DFT results

Formula, Case, Method, Remark, Binding energy Eb of the oxygen 1s level with respect to the vacuum level of the surface without adsorbates (calibrated to one measured line) [eV], XPS chemical shift of O 1s from the substrate component [eV]
amorphous InGaZnO4 with 6.9 OH per nm², "O atom (in a molecule with no bond to the surface; bonded to H and O; donating an H bond to O; one of 2 alike) of intact adsorbed H2O2, coverage 0.86 per nm²", PBEsol ΔSCF on r2SCAN+rVV10 geometries, "its lab check passed, but had no case like this; one small patch, and a learned potential made the glass; the surface is metastable, as it has a lower form; less sure, as electrons probably drifted into a level that the hole pulls down", 537.78, 3.13